[DFT-r2SCAN] F_i in a supercell of m-ZrO2(010) between TiN(001) electrode slabs with an added 5.5 O per nm², interface 1, 2.4 Å on the electrode side, density per area 9.2×10¹³ cm⁻² (remark: one site in one model; the defect moves or rebonds away from this site): closest-neighbor bond length of the F atom, to Ti = 2.120 Å, Bader partial charge of F = -0.86 e